Within DFT-r2SCAN, cubic Laves phase CaIr$_{2}$ is found to have an electronic density of states at the Fermi level N(E$_{F}$) of 0.61 per eV per atom.
C$_{16}$H$_{10}$BrF$_{3}$N$_{2}$O (P$\bar{1}$) was studied in r2SCAN+rVV10, where its calculated minimum direct energy gap equals 3.33 eV.
Ni$_{3}$Pd$_{3}$Ge$_{2}$Si (P$\bar{6}$2m) was studied in DFT-r2SCAN, where its optical absorption per unit volume of a small spherical particle in water between 400 and 700 nm equals 15 μm²/μm³ and its optical absorption per unit volume of a small spherical particle in water between 700 and 1350 nm equals 4.3 μm²/μm³.
Within DFT-r2SCAN, Pd$_{6}$Cu$_{5}$Bi (Cmmm) is found to have a plasma frequency ω$_{p}$ of 4.68 eV, a √⟨v_F²⟩ of 6.53 ×10⁵ m/s, a ρ·λ of 15.3 ×10⁻¹⁶ Ω m², a smallest intraband plasma frequency of 3.92 eV, a largest intraband plasma frequency of 5.56 eV and an electrical resistivity times electron mean free path (ρ·λ) for transport along the best axis of 11.5 ×10⁻¹⁶ Ω m².
SbB$_{3}$O$_{6}$ (C2) was studied in DFT-r2SCAN, where its bulk-to-shear modulus ratio equals 1.47, its longitudinal wave velocity equals 5.47 km s⁻¹, its v$_{t}$ equals 3.27 km s⁻¹, its v$_{m}$ equals 3.62 km s⁻¹, its θ$_{D}$ equals 483 K and its κ$_{L}$,min equals 1.3 W/(m K).
Within DFT-HSE06, C$_{5}$H$_{3}$ClCuN$_{2}$O$_{2}$ (Pc) is found to have a calculated minimum direct energy gap of 3.51 eV.
CoNi$_{5}$Rh$_{4}$ (C2/m) was studied in DFT-r2SCAN, where its electronic density of states at the Fermi level N(E$_{F}$) equals 0.87 per eV per atom.
Within DFT-r2SCAN, Sr3Pd2Sn2 (Pbcm) is found to have a formation energy per atom of -0.81 eV atom⁻¹.